First-principles data

At the r²SCAN+rVV10 level, LiH$_{4}$CoO$_{4}$ (P$\bar{1}$, #2) shows a hole mass (harmonic mean over directions) of 5.077 m_e.